Simulation summary

We ran HSE06 on r2SCAN geometries on GaSb (F-43m) with Sn on 6.25% of the Ga sites (1.1×10²¹ cm⁻³) (periodic array of neutral dopants, at the undoped r2SCAN+rVV10 lattice, no spin-orbit coupling) (remark: this method missed its lab check; the sampled k-points may miss some valleys) and found that its absorption-edge blueshift for the pristine host with as many added electrons and a uniform compensating background is 0.650 eV, its optical effective mass of the undoped host with the same number of electrons added in a jellium background is 0.201 mₑ and its intraband plasma frequency of the pure host at equal electron doping with a homogeneous neutralizing background is 2.75 eV.